Simulation summary

r2SCAN meta-GGA predicts that La<sub>2</sub>Cu<sub>4</sub>Zn<sub>5</sub> [Fmmm] has a net magnetic moment of 0.00 μB/atom.

r2SCAN meta-GGA predicts that Pd<sub>16</sub>B<sub>3</sub> [C2/c] has a width of the hyperbolic range of photon energy of 0.00 eV, a chroma C* of 5, a lightness L* of 81, a redness a* of 0.00, a yellowness b* of 5 and a least plasma energy over polarisations of 4.54 eV.

r2SCAN meta-GGA gives Fe<sub>7</sub>Ni [Im-3m] a largest atomic moment of 2.88 μB, a magnetisation of 2.48 T, a size of the spin polarisation at Fermi level of 14 % and a lead of parallel spins over the best other order of 169 meV per magnetic atom.

r2SCAN meta-GGA gives HfVMo [Imma] a density of 10.62 g/cm³, an energy above competing phases of -15 meV/atom, a cohesive energy of 5.70 eV/atom and a states at Fermi level of 1.11 per eV per atom.

HSE06 hybrid DFT gives Cu2ZnSiTe2S2 [C2] a theoretical least direct gap of 1.80 eV, a theoretical band gap with spin-orbit coupling of 1.70 eV, a density of 5.04 g/cm³ and an energy above competing phases of 44 meV/atom.

r2SCAN meta-GGA gives BaAu2Sn2 [P4/nmm] a net magnetic moment of 0.00 μB/atom.

r2SCAN meta-GGA gives a (301)-oriented surface of VRh<sub>4</sub>Pt<sub>4</sub> [I4/mmm] a surface energy of 2.14 J/m2.

HSE06+D3 predicts that GaSiS<sub>3</sub> [P-31m] (temperature: 300) has a lattice thermal conductivity along c at 300 K by the Boltzmann equation in HSE06 of 2.47 W/(m K).